Computed values

compound  space group  system  theory  work function φ [eV]
YSnP2  R-3m, No. 166  (10-17) facet  r²SCAN  4.4
WNiB2  P21/m  (110) surface, no spin  r²SCAN  5.3
UTc3C  Pm-3m, No. 221  (111) facet  PBEsol  4.7
CaPd2Si2  I4/mmm, No. 139  (112) facet  r²SCAN  4.2
Li2CdGe  F-43m, No. 216  (100) facet  r²SCAN  2.9
ThRu3C  Pm-3m, No. 221  (111) facet  r²SCAN  4.2